DFT results

[PBE+U] Li2FeCr3O8 [Cc]: net magnetization = 0.14 μB per atom